Calculated properties

PBEsol gives Zr2MoN3 (No. 12) a heat of formation of -1.42 eV/atom.
PET-OMat-S (machine-learned potential) gives WPd12Sn3 (No. 123) a heat of formation of -0.39 eV/atom.
In experiments on Al2O3 (phase not stated), the formation enthalpy is -1676 kJ/mol, or -3.474 eV/atom (298.15 K). r²SCAN predicts that Al2O3 (No. 14) has a heat of formation of -3.22 eV/atom.
PBEsol gives Ba3Zn2Ge4 (No. 12) a heat of formation of -0.56 eV/atom.
PET-OMat-S (machine-learned potential) predicts that MgPb2Sn2Se5 (No. 44) has a heat of formation of -0.62 eV/atom.
AM05 gives Sr8Mg (No. 139) (remark: doubtful: it includes the strain energy of another functional's geometry) a heat of formation of 0.00 eV/atom.
PET-OMat-S (machine-learned potential) predicts that HfIrAl2 (No. 63) has a heat of formation of -0.78 eV/atom.
rev-vdW-DF2 predicts that Hg4TeSO8 (No. 3) has a heat of formation of -0.82 eV/atom.